Crystal; Space group; Case; Method; Cell volume per atom [Å3/atom]
triclinic InGa₃AlN₅; P1, triclinic; P1 ordering, 80% unlike pairs; GFN1-xTB (tight binding); 13